Computed values

transition-state theory on r2SCAN+rVV10 predicts that the reaction Ru(tmm)(CO)3 → Ru(tmm)(CO)3* (between the inhibitors; Ru(tmm)(CO)3 = tricarbonyl(trimethylenemethane)ruthenium) at a full inhibitor layer of thiophene (bound by thiophene → C4H4S*; 2.5 per nm²), less one molecule per cell, on bare Ru(0001) (1.57 nm² cell, gas at 10 Pa) (remark: not checked against measurements; from a constrained structure, not a true saddle; the product can fall back, so it assumes a further step that takes 1 s; the top may be a constrained point on the way into the layer; with estimated vibrations) has a log₁₀ of the net reaction rate per surface site (s⁻¹) at 150 °C, side reactions ignored of 4.2, a log₁₀ of the net reaction rate per surface site (s⁻¹) at 250 °C, side reactions ignored of 4.0 and a log₁₀ of the net reaction rate per surface site (s⁻¹) at 350 °C, side reactions ignored of 1.6.

LAK on r2SCAN geometries gives an In atom (neighbours O at 2.03, 2.12 and 2.21 Å; nearest metal Ga at 3.00 Å; 3.94 Å from the defect) with the most spin in its sphere at an O vacancy holding one H (charge 0; as H on metal; the missing O was bonded to 3 In and 1 Zn; nearest metals In at 2.1 Å, Zn at 2.3 Å, In at 2.5 Å, In at 2.8 Å and Ga at 3.0 Å) in amorphous-phase InGaZnO$_4$ (remark: not checked against measurements; a learned potential made the glass; the isotropic part lacks core polarization; this form is never the stable one in HSE06) an isotropic hyperfine constant A$_{iso}$ of ¹¹⁵In of 6890 MHz, a principal ¹¹⁵In hyperfine coupling constant of least magnitude of 6785 MHz, a ¹¹⁵In hyperfine coupling tensor principal component (intermediate in magnitude) of 6789 MHz and a principal ¹¹⁵In hyperfine coupling constant of greatest magnitude of 7096 MHz.

DD-PBE0 predicts that N on O's site in amorphous In-Ga-Zn oxide (In:Ga:Zn = 2:3:1) (remark: a learned potential made the glass; not checked against measurements, and a related check on crystals missed; a single hole may be bound too weakly) has a standard deviation of the ε(+1/0) transition level across defect sites of 0.52 eV, a standard deviation of the ε(0/-1) transition level across defect sites of 0.24 eV, a standard deviation across defect sites of the +1/0 thermodynamic transition level measured from the valence band edge of 0.47 eV and a standard deviation across defect sites of the 0/-1 thermodynamic transition level measured from the valence band edge of 0.30 eV.

r2SCAN+rVV10 gives Hf(NEtMe)4 adsorbed on Si(111), with one H on each top Si atom (undissociated, 0.65 molecules/nm²) a total Bader charge summed over the adsorbate atoms, net of nuclear charge of -0.01 e and an adsorbate-induced shift of the vacuum level of -0.12 eV.

CCSD(T)//PBE0-D3(BJ) predicts that the gas-phase reaction AlH2(OH) → AlH + H2O (remark: not checked against measurements) has a one-step activation enthalpy at 298 K of 310.8 kJ mol⁻¹.

scalar-relativistic r2SCAN gives an isolated neutral Sc–Hf atom pair (lowest electronic state found, relative to the separated-atom limit) (remark: not checked against measurements; lacks spin-orbit coupling, which matters here) an interaction energy at a separation of 1.6 Å of 7.446 eV, an interaction energy at a separation of 1.8 Å of 1.716 eV, an interaction energy at a separation of 2 Å of -0.616 eV and an interaction energy at a separation of 2.2 Å of -1.297 eV.

r2SCAN+rVV10 gives the reaction B-C + H2 → B-H + H-C of one molecule with one B-C bond in amorphous SiBCN containing 8 atomic percent hydrogen (modeled as Si$_{28}$B$_{24}$N$_{54}$C$_8$H$_{10}$) (local environment of one bond selected as typical: 1.57 Å long, 2 N and 1 C on the attacked B, 2 B and 2 Si on the outgoing C, whose other bonds lie at 108°, 113° and 114° to it) (remark: barely checked against measurements; the glass is a bond-switching model; other bonds change too; this glass's gap and easiest reactions may be those of defects; probably about 0.2 eV too low, to judge by coupled cluster on molecules) a saddle-point energy (isolated molecule + pristine glass taken as zero) of 1.95 eV and a ΔE‡ relative to the molecule's lowest minimum beside the bond of 1.58 eV.

LAK on r2SCAN geometries gives an O atom (bonded to 1 Ga and 3 Zn at 1.85 to 2.26 Å) in non-crystalline Ga-Zn oxide of metal composition Ga:Zn = 1:2 (non-defective cell, melt-quench realization 2) (remark: such values missed their lab check; a learned potential made the glass) an electric quadrupole coupling constant C_Q of the O-17 nucleus of 2.18 MHz.

ωB97M-V//ωB97X-D3(BJ) predicts that the gas-phase dissociative ionization e⁻ + AuMe3(PMe3) → AuMe2(PMe3) + CH3⁺ + 2 e⁻ (remark: not checked against measurements) has a minimum energy thermochemically required for the reaction at 0 K of 12.21 eV.

RPBE gives the Σ57 (871)[-111] symmetric tilt grain boundary in fcc Rh (remark: the same calculation in r2SCAN missed its lab check; a lower structure may exist; may depend on the cell's size) a grain boundary energy of 1.156 J m⁻².

transition-state theory on r2SCAN+rVV10 gives a single W adatom on the Cu(111) surface whose outermost layer is one-quarter Zn (remark: not checked against measurements; the added element's arrangement is assumed) a single-path hopping rate in the most favorable direction at 25 °C of 7.7e+07 s⁻¹, a single-path hopping rate in the most favorable direction at 100 °C of 5.4e+08 s⁻¹, a single-path hopping rate in the most favorable direction at 250 °C of 5.1e+09 s⁻¹ and a single-path hopping rate in the most favorable direction at 400 °C of 1.7e+10 s⁻¹.

ωB97M-V//ωB97X-D3(BJ) gives gaseous WBr3 (name: tungsten tribromide) a W 5d character of the excess-electron orbital in the relaxed anion of 64 %, a Br 4p character of the excess-electron orbital in the relaxed anion of 27 %, a W 6s character of the excess-electron orbital in the relaxed anion of 4 % and an rms radius of the anion orbital holding the extra electron after geometry relaxation of 1.9 Å.

r2SCAN+rVV10 predicts that 1-octanethiol adsorbed on methylated amorphous SiO$_2$ as a model for SiOCH, with 2.8 Si–CH$_3$ nm⁻² and 1.4 OH nm⁻² (surface cell area 2.90 nm²) (remark: one patch of a glass that a learned potential made; the slab may have a lower form) has an adsorption-induced change in cell dipole moment, positive with the positive end outward of -0.07 e Å, a ΔZPE for adsorption of 0.04 eV and a ΔS$_{ads}$ (harmonic, 250 °C, 1 bar) of -204 J/(mol K).

optB88-vdW//r2SCAN+rVV10 gives the reaction C4H12NOSi* + H2 → C4H13NOSi + H* at a full inhibitor layer of bis(dimethylamino)dimethylsilane (bound by SiMe2(NMe2)2 + H* → SiC4H12N* + C2H7N; 2.3 per nm²) on hydroxylated monoclinic ZrO2(-111), with 4.5 bridging OH per nm² (1.33 nm² cell) (remark: r2SCAN+rVV10 missed its lab check on layers' densities and losses) a ΔE, separated reactants → adsorbed products of 1.50 eV.

HSE06 hybrid DFT predicts that a Si dangling bond (backed by three Si, a model of the Pb1 centre) with added Br near the interface of SiO$_2$ layer on Si(001) (0.7 Å from interface 2 on the Si side) (remark: one site in one model; shallow levels aren't counted; a lower structure may be missing) has a single stable charge state over the full range of E$_F$ in the Si gap of 0.00 e.

r2SCAN meta-GGA predicts that a Zn atom (bonded to 4 O; to 5 O without the defect; 3.47 Å from the defect) at an O vacancy holding two H (charge 0; as two H on metals; the missing O was bonded to 4 In; nearest metals In at 2.1 Å, In at 2.2 Å, In at 2.6 Å, In at 2.6 Å and In at 3.3 Å) in amorphous 4:2:3 indium-gallium-zinc oxide (remark: such values missed their lab check; a learned potential made the glass; the sign means little, as η is near 1) has a ⁶⁷Zn NMR quadrupolar coupling parameter C_Q of 16.4 MHz and a quadrupolar asymmetry parameter η$_Q$ of 0.94.

rev-vdW-DF2 gives CHC* dissociation to C2* + H* over the hexagonal MoSi$_2$(10$\bar{1}$1) surface with Si termination (remark: not checked against measurements) a surface reaction energy ΔE, each adsorbate in its own cell of 1.01 eV.

r2SCAN+rVV10//rev-vdW-DF2 predicts that C2* on mixed Ru/Si-terminated RuSi(110) (CsCl structure) (remark: the same calculation in rev-vdW-DF2 missed its lab check) has an energy of formation from CH$_4$(g) and H$_2$(g) of 4.77 eV.

rev-vdW-DF2 gives the band of the N-H stretch of NH bonded to Al and Mo (one mode per cell) at the reacting site after the step N-H* + MoO2Cl2 → N-MoO2Cl* + HCl on (NH$_2$ + H)/AlN(10$\bar{1}$0) at full coverage (one NH$_2$ atop each surface Al, one H atop each surface N) (0.9 nm² surface cell) (remark: the product may have lower forms) an avg. bond length (stretching bonds) of 1.033 Å.

DFT (PBEsol) predicts that the band of the O-H stretch of hydrogen-bonded OH bonded to two Sn (6 modes per cell) on hydroxylated rutile SnO2(110), with 4.7 terminal OH and 4.7 bridging OH per nm² (1.3 nm² surface cell) has an avg. bond length (stretching bonds) of 1.045 Å.

B3LYP-D4/C-PCM predicts that the second intermediate in the aqueous cleavage of the Si-O bond of SiF-O at a corner of the cage Si4O6, whose other corners bear H (a cluster model of SiO2) by acid hydrolysis with H3O⁺ (3 further explicit waters, etchant at 1 mol/L, associative path; at this point: adduct) has a r(Si–O_leaving) of 1.728 Å.

LAK + Boltzmann transport with a constant mean free path predicts that ThSi2-type BaGe$_2$ in I4$_1$/amd, tetragonal (crystal structure from r2SCAN) (remark: not checked against measurements) has an orbital magnetoresistance with the field perpendicular to the current (three-axis average, field × mean free path = 100 T nm) of 3.3 %, an orbital magnetoresistance with the field perpendicular to the current (three-axis average, field × mean free path = 1000 T nm) of 74 %, a longitudinal orbital magnetoresistance Δρ/ρ at Bℓ = 100 T nm, averaged over three axes of 1.7 % and a longitudinal orbital magnetoresistance Δρ/ρ at Bℓ = 1000 T nm, averaged over three axes of 27 %.

HSE06 (partly with r2SCAN force constants) + T-matrix and Boltzmann transport gives P in an interstitial position ($\mathrm{P_{i}}$) in Ge (+1 charge state, 1 × 10²⁰ defects per cm³, excluding phonon scattering by free carriers) (remark: the same calculation in r2SCAN missed its lab check on dopants that give free carriers; from a small supercell, whose images affect the defect strongly) a lattice thermal conductivity reduction at room temperature of 65 % and a thermal resistivity increment ΔW (300 K) of 28 m K/kW.

RPBE//rev-vdW-DF2 gives the reaction MoOCl4(g) + 3 CH3OH(g) → Mo(s) + 3 HCHO(g) + 4 HCl(g) + H2O(g) (remark: this method missed its lab check, putting depositions too far uphill) a ΔE$_{elec}$ of reaction of 3.92 eV, a ΔG at 200 °C with each gas at 1 bar of 0.71 eV, a ΔG at 300 °C with each gas at 1 bar of 0.17 eV and a ΔG at 400 °C with each gas at 1 bar of -0.37 eV.

r2SCAN+rVV10 predicts that Ir4 cluster adsorbed on clean MgO(100) (lowest-energy 3D or upright configuration) has a shortest Ir-Ir bond length in the cluster of 2.30 Å, a shortest bond length to surface O of 2.05 Å, a Σq_Bader over the cluster atoms of -0.51 e, a m$_s$ of the cluster (Hirshfeld, net) of 2.0 Bohr magnetons and a metal–support adhesion energy of the whole cluster, with the free cluster held in its adsorbed shape (positive if bound) of 3.86 eV.

r2SCAN+rVV10 predicts that the reaction O-H* + MoO2Cl2 → O-MoO2Cl* + HCl at a full inhibitor layer of butanethiol (bound by BuSH + OH* → C4H9S* + H2O; 3.3 per nm²) on amorphous HfO$_2$ with 6.7 OH per 100 Å² of surface (surface cell area 1.19 nm²) (remark: one patch of a glass that a learned potential made) has a Bader charge of the reacting O atom at the transition state of -1.29 e, a Bader charge of the reacting H atom at the transition state of 0.46 e, a Bader charge of the reacting Mo atom at the transition state of 2.51 e and a Bader charge of the reacting Cl atom at the transition state of -0.50 e.

B2GP-PLYP-D3(BJ)//ωB97X-D3(BJ) predicts that gaseous CrO2 (name: chromium dioxide) (remark: not checked against measurements; spin-contaminated) has an EA_vert of 2.05 eV, an adiabatic electron affinity of 2.19 eV and a vertical detachment energy of the anion of 2.44 eV.

r2SCAN meta-GGA predicts that Cl on O's site in amorphous In-Ga-Zn oxide (In:Ga:Zn = 2:1:1) (charge -1, as a chloride ion, with two electrons trapped near it, with Cl bonded to Ga at 2.33 Å, Zn at 2.34 Å, Ga at 2.50 Å) (remark: a learned potential made the glass) has a highest harmonic vibrational frequency of the defect atoms (host fixed) of 280 cm⁻¹ and a Bader effective charge of that Cl of -0.63 e.

PBEsol on r2SCAN geometries predicts that sodium interstitial in amorphous SiBCN with 8% hydrogen (total charge +1, E$_F$ halfway between the band edges, sample mean over cells with the metal at each cell's lowest-energy site) (remark: not checked against measurements; the glass is a bond-switching model; the guest binds to a flaw of the glass in some cells; the glass settled further in some cells) has an incorporation energy with respect to bulk Na of -1.34 eV and a solution energy with a gas-phase Na atom as reference of -2.50 eV.

a collision-limit estimate on CCSD(T)//PBE0-D3(BJ) predicts that the gas-phase reaction AlEt3(NHMe2) → AlEt3 + HNMe2 (remark: not checked against measurements) has a log10 of the upper limit to the high-pressure-limit rate constant (s⁻¹) at 200 °C of 5.8, a log10 of the upper limit to the high-pressure-limit rate constant (s⁻¹) at 300 °C of 8.1 and a log10 of the upper limit to the high-pressure-limit rate constant (s⁻¹) at 400 °C of 9.6.

ωB97M-V//ωB97X-D3(BJ) gives the gas-phase dissociative ionization e⁻ + CoCl2(C2H4) → CoCl(C2H4)⁺ + Cl + 2 e⁻ (remark: not checked against measurements) a minimum energy thermochemically required for the reaction at 0 K of 11.22 eV.

r2SCAN+rVV10 gives one N2 molecule in organosilicate glass (SiCOH) with one methyl group to three Si (modelled as Si30C10O55H30) (at one cell's bottleneck, centred 1.34 Å from the nearest atom of the undisturbed glass, closest contact N to H 2.47 Å, at the transition state) (remark: the glass is a bond-switching model) an overall charge on the molecule by Bader partitioning of -0.02 e, an intramolecular bond length of 1.112 Å, a maximum atomic displacement of the glass of 1.35 Å and a glass-network distortion energy ΔE$_{dist}$ of 0.54 eV.